DFT-r2SCAN predicts that cubic NiCuTe [F-43m] ((001) biaxial strain, ε = -1%) has a mean density of states in a window of roughly ±0.2 eV centred on EF of 0.507 states/eV per atom, an average Fermi velocity of 6.075 10⁵ m/s, an E(ε) − E(0) of 1.109 meV atom⁻¹ and a mean in-plane stress σ∥ (positive = tensile) of -0.917 GPa. PET-MAD-S 1.6 (machine-learned potential) gives tetragonal CaPt₃P [P4mm] a c44 of 59.25 GPa, a Hill-averaged Poisson ratio of 0.318, a longitudinal sound speed in the polycrystalline material of 4.266 km/s, an aggregate shear-wave velocity VS of 2.204 km/s and a Debye temperature from elastic wave velocities of 282.8 K.